Q: What does r2SCAN give for β-nickel monoaluminide?
A: The position of the reflectivity dip is 630 nm and the R at the reflectance dip is 30 %.

Task: estimate the r2SCAN result for ScMgNiRh (F-43m, no. 216).
Answer: position of the reflectivity dip 450 nm and R at the reflectance dip 34 %

Q: What does r2SCAN give for Sr2NiCu3As4 (P-4m2, no. 115)?
A: The position of the reflectivity dip is 540 nm and the R at the reflectance dip is 25 %.

Task: estimate the r2SCAN result for YbAu2Si2 (I4/mmm, no. 139).
Answer: position of the reflectivity dip 620 nm and R at the reflectance dip 41 %

Q: What does r²SCAN+rVV10 give for CsPdTe (C2/m, no. 12)?
A: The position of the reflectivity dip is 530 nm and the R at the reflectance dip is 15 %.

Q: What does r²SCAN+rVV10 give for SiBiP (P3m1, no. 156)?
A: The position of the reflectivity dip is 630 nm and the R at the reflectance dip is 26 %.

Q: What does r2SCAN give for Y2AgZn3 (Fmmm)?
A: The position of the reflectivity dip is 410 nm and the R at the reflectance dip is 30 %.

Q: What does r2SCAN give for YRhIn (P-62m, no. 189)?
A: The position of the reflectivity dip is 620 nm and the R at the reflectance dip is 45 %.